Computed values

formula & system & theory & remark & result \\
\hline
bare (110) surface of RuAl & ordered monolayer of the thiol C11H22S (R-SH → RS* + ½ H2, R = undec-10-enyl) & BEEF-vdW on rev-vdW-DF2 geometries & this kind of calculation missed its lab check; r2SCAN+rVV10's magnetism here may be an artefact & coverage Γ of lowest E per molecule (tested at 3.19, 3.99 and 5.32) 3.99 molecules/nm² \\
bare (10$\bar{1}$0) surface of AlN & ordered monolayer of the alcohol C10H5F17O (R-OH → RO* + H*, R = 1H,1H,2H,2H-perfluorodecyl, H* on a surface anion) & optB88-vdW on rev-vdW-DF2 geometries & this kind of calculation missed its lab check & coverage Γ of lowest E per molecule (tested at 2.16, 2.59 and 3.24) 2.16 molecules/nm² \\
OH-terminated α-Al$_2$O$_3$(0001) with a bridging OH density of 15.3 nm⁻² & ordered monolayer of the silanetriol C11H24O3Si (O-H* + R-Si(OH)3 → O-Si(OH)2R* + H2O, R = undec-10-enyl) & r2SCAN+rVV10 on rev-vdW-DF2 geometries & this kind of calculation missed its lab check; the silanes aren't cross-linked & grafting density σ with the lower energy per molecule (tested at 3.41 and 5.11) 3.41 molecules/nm² \\
bare (100) surface of MgO & ordered monolayer of the phosphonic acid C10H6F17O3P (R-PO(OH)2 → RPO3H* + H*, R = 1H,1H,2H,2H-perfluorodecyl, H* on a surface anion) & rev-vdW-DF2 & this kind of calculation missed its lab check; at one density or more, protons moved, so the layer isn't quite the equation's product; at one density or more, the molecules pull a cation off the surface, and may etch it & coverage Γ of lowest E per molecule (tested at 2.84, 3.25 and 3.79) 3.79 molecules/nm² \\
bare TiC(100) & ordered monolayer of the thiol C18H38S (R-SH → RS* + ½ H2, R = octadecyl) & rev-vdW-DF2 & this kind of calculation missed its lab check & coverage Γ of lowest E per molecule (tested at 3.57, 4.29 and 5.36) 3.57 molecules/nm² \\
bare (10$\bar{1}$0) surface of GaN & ordered monolayer of the carboxylic acid C7H5F9O2 (R-COOH → RCOO* + H*, R = 1H,1H,2H,2H-perfluorohexyl, H* on a surface anion) & BEEF-vdW on rev-vdW-DF2 geometries & this kind of calculation missed its lab check & coverage Γ of lowest E per molecule (tested at 2.03, 2.43 and 3.04) 3.04 molecules/nm² \\
bare monoclinic ZrO2(001) & ordered monolayer of the phosphonic acid C12H27O3P (R-PO(OH)2 → RPO3H* + H*, R = dodecyl, H* on a surface anion) & rev-vdW-DF2 & this kind of calculation missed its lab check; at one density or more, includes a rearrangement of the surface; at one density or more, protons moved, so the layer isn't quite the equation's product & grafting density σ with the lower energy per molecule (tested at 2.48 and 3.73) 2.48 molecules/nm² \\
Rh(111) (clean surface) & ordered monolayer of the phosphonic acid C11H23O3P (R-PO(OH)2 → RPO3H* + ½ H2, R = undec-10-enyl) & BEEF-vdW on rev-vdW-DF2 geometries & this kind of calculation missed its lab check & coverage Γ of lowest E per molecule (tested at 3.22, 4.02 and 4.6) 3.22 molecules/nm² \\
bare Ag(111) & ordered monolayer of the carboxylic acid C7H5F9O2 (R-COOH → RCOO* + ½ H2, R = 1H,1H,2H,2H-perfluorohexyl) & BEEF-vdW on rev-vdW-DF2 geometries & this kind of calculation missed its lab check & coverage Γ of lowest E per molecule (tested at 2.32, 2.78 and 3.47) 3.47 molecules/nm² \\
Al(111) (clean surface) & ordered monolayer of the thiol C11H24OS (R-SH → RS* + ½ H2, R = 11-hydroxyundecyl) & BEEF-vdW on rev-vdW-DF2 geometries & this kind of calculation missed its lab check & coverage Γ of lowest E per molecule (tested at 3.63, 4.15 and 4.84) 3.63 molecules/nm² \\
Re(0001) (clean surface) & ordered monolayer of the amine C4H11N (R-NH2 → RNH2*, R = butyl) & rev-vdW-DF2 & this kind of calculation missed its lab check & coverage Γ of lowest E per molecule (tested at 3.81, 4.36 and 5.08) 3.81 molecules/nm² \\
bare tetragonal SrTiO3(001), SrO-ended & ordered monolayer of the alcohol C4H10O (R-OH → RO* + H*, R = butyl, H* on a surface anion) & optB88-vdW on rev-vdW-DF2 geometries & this kind of calculation missed its lab check & grafting density σ with the lower energy per molecule (tested at 3.3 and 4.95) 3.30 molecules/nm² \\
hydroxylated monoclinic-phase HfO$_2$ ($\bar{1}$11) bearing 2.3/nm² terminal OH and 2.3/nm² bridging OH & ordered monolayer of the silanetriol C12H28O3Si (O-H* + R-Si(OH)3 → O-Si(OH)2R* + H2O, R = dodecyl) & r2SCAN+rVV10 on rev-vdW-DF2 geometries & this kind of calculation missed its lab check; the silanes aren't cross-linked; at one density or more, protons moved, so the layer isn't quite the equation's product; at one density or more, includes a rearrangement of the surface & grafting density σ with the lower energy per molecule (tested at 2.29 and 4.58) 2.29 molecules/nm² \\
bare Nb(110) & ordered monolayer of the thiol C12H26S (R-SH → RS* + ½ H2, R = dodecyl) & BEEF-vdW on rev-vdW-DF2 geometries & this kind of calculation missed its lab check & coverage Γ of lowest E per molecule (tested at 3.72, 4.34 and 5.21) 3.72 molecules/nm² \\
bare rutile GeO$_2$(110) & ordered monolayer of the alcohol C18H38O (R-OH → RO* + H*, R = octadecyl, H* on a surface anion) & rev-vdW-DF2 & this kind of calculation missed its lab check; sensitive to the slab's thickness; at one density or more, protons moved, so the layer isn't quite the equation's product & coverage Γ of lowest E per molecule (tested at 2.8, 3.74 and 4.2) 2.80 molecules/nm² \\
bare rutile TiO$_2$(110) & ordered monolayer of the amine C18H39N (R-NH2 → RNH2*, R = octadecyl) & optB88-vdW on rev-vdW-DF2 geometries & this kind of calculation missed its lab check; sensitive to the slab's thickness; at one density or more, not every molecule is bonded to the surface & coverage Γ of lowest E per molecule (tested at 2.61, 3.49 and 5.23) 2.61 molecules/nm² \\
bare wurtzite ZnO(10-10) & ordered monolayer of the phosphonic acid C12H11O3P (R-PO(OH)2 → RPO3H* + H*, R = biphenyl-4-yl, H* on a surface anion) & rev-vdW-DF2 & this kind of calculation missed its lab check; at one density or more, protons moved, so the layer isn't quite the equation's product & coverage Γ of lowest E per molecule (tested at 2.39, 2.98 and 3.98) 2.98 molecules/nm² \\
bare Cu(100) & ordered monolayer of the alcohol C18H38O (R-OH → RO* + ½ H2, R = octadecyl) & BEEF-vdW on rev-vdW-DF2 geometries & this kind of calculation missed its lab check & coverage Γ of lowest E per molecule (tested at 3.94, 4.51 and 5.26) 4.51 molecules/nm² \\
bare rutile SnO2(110) & ordered monolayer of the carboxylic acid C12H22O2 (R-COOH → RCOO* + H*, R = undec-10-enyl, H* on a surface anion) & rev-vdW-DF2 & this kind of calculation missed its lab check; sensitive to the slab's thickness; at one density or more, not every molecule is bonded to the surface; at one density or more, protons moved, so the layer isn't quite the equation's product & coverage Γ of lowest E per molecule (tested at 2.33, 3.11 and 4.66) 2.33 molecules/nm² \\
Ti(0001) (clean surface) & ordered monolayer of the carboxylic acid C13H26O2 (R-COOH → RCOO* + ½ H2, R = dodecyl) & rev-vdW-DF2 & this kind of calculation missed its lab check; r2SCAN+rVV10's magnetism here may be an artefact; at one density or more, a carboxylate has bent over, and binds through its carbon too; at one density or more, without spin, though the layer may be magnetic & coverage Γ of lowest E per molecule (tested at 3.85, 4.49 and 5.39) 3.85 molecules/nm² \\
bare Ir(111) & ordered monolayer of the alcohol C8H18O (R-OH → RO* + ½ H2, R = octyl) & optB88-vdW on rev-vdW-DF2 geometries & this kind of calculation missed its lab check & coverage Γ of lowest E per molecule (tested at 3.93, 4.49 and 5.24) 3.93 molecules/nm² \\
adsorbate-free monoclinic WO$_3$(001) surface & ordered monolayer of the carboxylic acid C8H8O2 (R-COOH → RCOO* + H*, R = benzyl, H* on a surface anion) & rev-vdW-DF2 & this kind of calculation missed its lab check; at one density or more, protons moved, so the layer isn't quite the equation's product & grafting density σ with the lower energy per molecule (tested at 1.84 and 3.69) 3.69 molecules/nm² \\
W(110) (clean surface) & ordered monolayer of the phosphonic acid C11H26NO3P (R-PO(OH)2 → RPO3H* + ½ H2, R = 11-aminoundecyl) & optB88-vdW on rev-vdW-DF2 geometries & this kind of calculation missed its lab check & coverage Γ of lowest E per molecule (tested at 3.54, 4.04 and 4.72) 4.72 molecules/nm² \\
Au(111) (clean surface) & ordered monolayer of the sulfonic acid C4H10O3S (R-SO3H → RSO3* + ½ H2, R = butyl) & optB88-vdW on rev-vdW-DF2 geometries & this kind of calculation missed its lab check; without the herringbone reconstruction & coverage Γ of lowest E per molecule (tested at 3.43, 3.92 and 4.58) 4.58 molecules/nm² \\
4H-SiC(0001), with one OH on each top Si atom & ordered monolayer of the silanetriol C10H7F17O3Si (O-H* + R-Si(OH)3 → O-Si(OH)2R* + H2O, R = 1H,1H,2H,2H-perfluorodecyl) & rev-vdW-DF2 & this kind of calculation missed its lab check; on the hexagonally stacked one of this polytype's two terraces; the silanes aren't cross-linked; at one density or more, the reference surface relaxed to a lower form & coverage Γ of lowest E per molecule (tested at 2.44, 3.05 and 3.49) 2.44 molecules/nm² \\
bare WC(0001), ending in W & ordered monolayer of the phosphonic acid C8H19O3P (R-PO(OH)2 → RPO3H* + ½ H2, R = octyl) & rev-vdW-DF2 & this kind of calculation missed its lab check & coverage Γ of lowest E per molecule (tested at 3.42, 3.9 and 4.55) 4.55 molecules/nm² \\
Si(111), with one H on each top Si atom & ordered monolayer of the alkene C13H24 (Si-H* + R-CH=CH2 → Si-CH2CH2R*, R = undec-10-enyl) & BEEF-vdW on rev-vdW-DF2 geometries & this kind of calculation missed its lab check & coverage Γ of lowest E per molecule (tested at 3.13, 3.91 and 5.21) 3.91 molecules/nm² \\
bare (100) surface of TiN & ordered monolayer of the carboxylic acid C7HF5O2 (R-COOH → RCOO* + ½ H2, R = pentafluorophenyl) & BEEF-vdW on rev-vdW-DF2 geometries & this kind of calculation missed its lab check & coverage Γ of lowest E per molecule (tested at 2.8, 3.2 and 3.74) 3.74 molecules/nm² \\
bare Ta(110) & ordered monolayer of the alcohol C18H38O (R-OH → RO* + ½ H2, R = octadecyl) & rev-vdW-DF2 & this kind of calculation missed its lab check & coverage Γ of lowest E per molecule (tested at 3.72, 4.35 and 5.21) 3.72 molecules/nm² \\
Ni(111) (clean surface) & ordered monolayer of the phosphonic acid C11H26NO3P (R-PO(OH)2 → RPO3H* + ½ H2, R = 11-aminoundecyl) & rev-vdW-DF2 & this kind of calculation missed its lab check & coverage Γ of lowest E per molecule (tested at 3.21, 3.85 and 4.81) 4.81 molecules/nm² \\